| Crystal | Symmetry | System | Method | Remark | Result |
|---|---|---|---|---|---|
| V2MoPd | - | film, in (110) orientation,, t ≈ 11 Å, outermost Pd atoms replaced with Ni | r2SCAN meta-GGA | - | density of states within about 0.2 eV of the Fermi level 1.055 states/eV per atom |
| tetragonal NbRu2RhAl2(110) | P4mm | t_film = 8.6 Å | r²SCAN+SOC | - | density of states within about 0.2 eV of the Fermi level 0.547 states/eV per atom |
| BaZnP | C2/m | - | BEEF-vdW | - | density of states within about 0.2 eV of the Fermi level 0.265 states/eV per atom |
| NbRhNi | Amm2 | (010) surface, 7.2 Å film | DFT (PBEsol) | - | density of states within about 0.2 eV of the Fermi level 0.992 states/eV per atom |
| tetragonal MoRh3Zn2(101) | P4/mmm | t_film = 8.2 Å | r2SCAN meta-GGA | - | density of states within about 0.2 eV of the Fermi level 0.712 states/eV per atom |
| tetragonal CaCu8As4(101) | I4/m | t_film = 3.6 Å | DFT (PBEsol) | - | density of states within about 0.2 eV of the Fermi level 0.541 states/eV per atom |
| monoclinic CaIrB(100) | C2/m | t_film = 10.4 Å | DFT (PBEsol) | - | density of states within about 0.2 eV of the Fermi level 0.329 states/eV per atom |
| triclinic BaCu8P4(100) | P-1 | t_film = 5.0 Å | DFT (PBEsol) | - | density of states within about 0.2 eV of the Fermi level 0.518 states/eV per atom |
| hexagonal Au3Zn(11-20) | P-6m2 | t_film = 8.7 Å | HSEsol | doubtful | density of states within about 0.2 eV of the Fermi level 0.186 states/eV per atom |
| monoclinic Sc6Se2S3(010) | C2/m | t_film = 5.5 Å | HSE06 hybrid DFT | - | density of states within about 0.2 eV of the Fermi level 0.507 states/eV per atom |
| tetragonal WIr2Ga(110) | P4/mmm | t_film = 6.0 Å | DFT (PBEsol) | - | density of states within about 0.2 eV of the Fermi level 0.809 states/eV per atom |
| rhombohedral RuPt(11-20) | R-3m | t_film = 6.8 Å | DFT (PBEsol) | - | density of states within about 0.2 eV of the Fermi level 1.622 states/eV per atom |
| trigonal AuInBi(11-20) | P3m1 | t_film = 9.4 Å | WC | doubtful | density of states within about 0.2 eV of the Fermi level 0.407 states/eV per atom |
| cubic RuAl12(001) | Im-3 | t_film = 11.2 Å | r2SCAN meta-GGA | - | density of states within about 0.2 eV of the Fermi level 0.336 states/eV per atom |
| NiBiSe | P213 | (001) surface, 12.3 Å film | DFT-LDA | - | density of states within about 0.2 eV of the Fermi level 0.553 states/eV per atom |
| monoclinic TiTa2Nb2(110) | C2/m | t_film = 13.0 Å | DFT (PBEsol) | - | density of states within about 0.2 eV of the Fermi level 1.506 states/eV per atom |
| D022 MoNi3(100) | - | t_film = 7.1 Å | HSE06 hybrid DFT | - | density of states within about 0.2 eV of the Fermi level 0.467 states/eV per atom |
| orthorhombic MoRu6Al5(001) | Immm | t_film = 6.3 Å | r2SCAN meta-GGA | - | density of states within about 0.2 eV of the Fermi level 0.678 states/eV per atom |
| tetragonal BaYCo4P4 | P4/mmm | - | PBEsol+SOC | - | density of states within about 0.2 eV of the Fermi level 0.745 states/eV per atom |
| monoclinic Ni3Bi2Te2(110) | C2/m | t_film = 11.3 Å | HISS | - | density of states within about 0.2 eV of the Fermi level 0.360 states/eV per atom |
| tetragonal Ta4In | I4/m | - | DFT (PBEsol) | - | density of states within about 0.2 eV of the Fermi level 0.771 states/eV per atom |
| tetragonal ordered Zr0.2Ti0.8(100) | I4/m | t_film = 13.1 Å | HSE06 hybrid DFT | - | density of states within about 0.2 eV of the Fermi level 0.859 states/eV per atom |
| Au3Ag3Al2 | P-62m | (10-10) surface, 18.8 Å film | r2SCAN meta-GGA | - | density of states within about 0.2 eV of the Fermi level 0.264 states/eV per atom |
| tetragonal LaInO(100) | P4/nmm | t_film = 4.0 Å | r²SCAN+D4 | doubtful | density of states within about 0.2 eV of the Fermi level 0.526 states/eV per atom |
| Co4Zn | I4/m | - | r²SCAN-L | - | density of states within about 0.2 eV of the Fermi level 0.975 states/eV per atom; spin polarisation near the Fermi level -67.86 %; largest spin moment on one atom 1.654 μB |
| rhombohedral hafnium ditelluride | R-3m | - | r²SCAN+D3(BJ) | - | density of states within about 0.2 eV of the Fermi level 0.168 states/eV per atom; mean Fermi velocity 4.038 10⁵ m/s |
| D1a MoNi4(101) | - | t_film = 6.0 Å | HISS+SOC | - | density of states within about 0.2 eV of the Fermi level 0.640 states/eV per atom |
| tetragonal Rh3PtAl4(110) | P4/mmm | t_film = 8.3 Å | DFT (PBEsol) | - | density of states within about 0.2 eV of the Fermi level 0.436 states/eV per atom |
| rhombohedral Co4PtNi3(11-20) | R3m | t_film = 3.8 Å | r2SCAN meta-GGA | doubtful | density of states within about 0.2 eV of the Fermi level 0.817 states/eV per atom; spin polarisation near the Fermi level -64.99 % |
| tetragonal AgIn8(100) | I4/mmm | t_film = 9.8 Å | r²SCAN+rVV10 | - | density of states within about 0.2 eV of the Fermi level 0.355 states/eV per atom |
| Zr3N2 | R3m | (11-20) surface, 4.8 Å film | r²SCAN+SOC | - | density of states within about 0.2 eV of the Fermi level 0.778 states/eV per atom |
| hexagonal Hf3ZrIn3(0001) | P63/m | t_film = 5.0 Å | HSE06 hybrid DFT | - | density of states within about 0.2 eV of the Fermi level 0.766 states/eV per atom |